Q: What does r2SCAN give for Pd4SnPb (Pmn21) (remark: doubtful: it includes the strain energy of another functional's geometry)?
A: The energy of mixing from Pd2Sn and Pd2Pb in the Pnma structure is 10.35 meV/atom.

Task: estimate the r2SCAN result for CsRbSrSn2S4 (Cm).
Answer: volume 31.6 Å³/atom

Task: estimate the r2SCAN result for the In_Si defect in MgNi2Si2 (I4/mmm) (1 in 10).
Answer: lattice constant a 3.835 Å, lattice constant c 9.726 Å, mean distance from the doped site to its 5 nearest neighbours 2.523 Å and change in volume per atom 3.431 %

Task: estimate the vdW-DF2 result for the neutral Au_i defect in YAu2Al3 (P6/mmm) (54-atom cell, from the pure elements) (remark: doubtful: it includes the strain energy of another functional's geometry).
Answer: formation energy 0.05 eV

Q: What does r2SCAN+SOC give for the neutral Va_Ge defect (next to 6 Pt and 1 Ru) in RuPt4NiGe4 (Amm2) (30-atom cell, from the pure elements) (remark: doubtful: it includes the strain energy of another functional's geometry)?
A: The formation energy is 2.44 eV.

Task: estimate the r2SCAN result for VNiGa (P-6m2).
Answer: density of states within about 0.4 eV of the Fermi level 0.938 states/eV per atom

Task: estimate the HSE06 result for the CaPb (110) surface (P4/mmm) (10.1 Å film) (remark: doubtful).
Answer: work function 2.89 eV

Task: estimate the HISS+SOC result for the YRuO4 (001) surface (P21/c) (7.2 Å film) (remark: doubtful).
Answer: electron affinity 4.87 eV

Q: What does PET-MAD-S 1.6 (machine-learned potential) give for the neutral Va_Ge defect (site 9 of 14) in ordered Sn0.125Ge0.875 (Pm) (32-atom cell, Ge-rich) (remark: doubtful: a label or description may not fit the structure that was computed)?
A: The formation energy is 1.63 eV.

Task: estimate the mTASK result for Sc5Si3 (P63/mcm).
Answer: density of states within about 0.4 eV of the Fermi level 0.475 states/eV per atom

Q: What does r2SCAN+D3(BJ)-ATM give for the KNaPH (11-20) surface (P3m1) (14.9 Å film)?
A: The surface energy is 0.38 J/m2.

Task: estimate the r2SCAN result for the Cl_O defect in Y2BiO2 (I4/mmm) (1 in 10).
Answer: density of states within about 0.4 eV of the Fermi level 0.105 states/eV per atom

Task: estimate the r2SCAN+rVV10 result for the neutral H_i defect in tetragonal SrNbO3 (30-atom cell).
Answer: density of states within about 0.4 eV of the Fermi level 0.238 states/eV per atom

Q: What does MVS give for the Cr_Ti defect (3-fold site) in epsilon-TiO (1 in 18) (remark: doubtful: differences from other cells or methods may come from unequal k-meshes, smearings or other settings)?
A: The largest spin moment on one atom is 3.075 μB.

Task: estimate the MS1 result for the MnFe2Pt (100) surface (I4/mmm) (7.2 Å film) (remark: not the ground state).
Answer: net magnetic moment 2.47 μB/atom

Task: estimate the r2SCAN+D3(BJ)-ATM result for the Mo_Nb defect in wolframite-type InNbO4 (1 in 4) (remark: doubtful: differences from other cells or methods may come from unequal k-meshes, smearings or other settings).
Answer: largest spin moment on one atom 0.560 μB

Q: What does r2SCAN give for the PdNiSn4 (010) surface (P21/c) (10.4 Å film)?
A: The mean distance to the nearest neighbour is 2.588 Å, the distance between the film's outermost nuclei is 9.038 Å and the shortest distance between two atoms is 2.512 Å.

Q: What does HSE03 give for the ordered Mg0.25Cd0.75S0.5Se0.5 (11-20) surface (R3m) (8.4 Å film) (remark: doubtful: it includes the strain energy of another functional's geometry)?
A: The surface energy is 0.36 J/m2.

Task: estimate the r2SCAN result for Ba3Mn3Zn3Se8S (P1) (middle pair) (remark: not the ground state).
Answer: net spin moment of the cell 30 μB, largest spin moment on one atom 4.604 μB and interaction energy of the pair (negative for attraction) -0.001 eV

Task: estimate the MACE-MPA-0 (machine-learned potential) result for CrRu8 (I4/mmm).
Answer: volume 13.8 Å³/atom

Task: estimate the HSEsol result for the neutral Va_Cu defect in Y3CuO (Cmcm) (30-atom cell).
Answer: density of states within about 0.4 eV of the Fermi level 0.639 states/eV per atom

Q: What does r2SCAN+SOC give for the (001) surface of B19 VPt (Pmma) (9.5 Å film)?
A: The density of states within about 0.2 eV of the Fermi level is 1.175 states/eV per atom.

Q: What does PBEsol give for the neutral Ti_i defect in LaTi2Ir2 (I4/mmm) (25-atom cell)?
A: The density of states within about 0.4 eV of the Fermi level is 0.816 states/eV per atom.

Q: What does PET-OMAD-S (machine-learned potential) give for the neutral Va_In defect in Mg3La3AuIn2 (P31m) (27-atom cell, from the pure elements)?
A: The formation energy is 1.40 eV.

Task: estimate the PET-OMat-S (machine-learned potential) result for FeAsTe (P21/c).
Answer: formation energy -0.25 eV/atom

Q: What does r2SCAN+rVV10 give for the neutral Ti_Te defect (next to 2 Ni and 2 Ti) in TiNi2Te3 (P21/m) (24-atom cell)?
A: The density of states within about 0.4 eV of the Fermi level is 0.764 states/eV per atom.

Q: What does WC give for Cu3SbS4 (P-43m)?
A: The density of states within about 0.4 eV of the Fermi level is 0.353 states/eV per atom.

Task: estimate the PBEsol result for the (100) surface of Mn2AlSi (I4/mmm) (7.5 Å film).
Answer: work function 4.63 eV

Task: estimate the rMS-RPBEl result for the Fe_Pd defect in merenskyite (PdTe2) (1 in 9) (remark: doubtful: it includes the strain energy of another functional's geometry).
Answer: substitution energy 0.76 eV

Task: estimate the r2SCAN+D3(BJ) result for the NbPt2Pd6 (001) surface (C2/m) (17.7 Å film).
Answer: density of states within about 0.2 eV of the Fermi level 0.812 states/eV per atom

Task: estimate the PBEsol result for the CaLaS2 (110) surface (P4/mmm) (11.5 Å film).
Answer: surface energy 0.60 J/m2

Task: estimate the r2SCAN+rVV10 result for the YNi4GaAl2 (10-10) surface (R-3m) (3.5 Å film).
Answer: surface energy 2.04 J/m2